Computed values

With ωB97X-D3(BJ), we obtain for the bimolecular gas-phase abstraction step SiCl₃ + SiH₂I₂ → SiCl₃I + SiH₂I a new Si–I bond length in the second product of 2.39 Å, a Mayer bond index for the Si-I bond formed in the second product of 1.24 and a Hirshfeld atomic charge of Si in the second reaction product of 0.29 e.